compound; symmetry; case; functional; surface energy [J/m2]
BaZn3Ga; I4mm; (100) surface, 9.0 Å film; r2SCAN; 0.79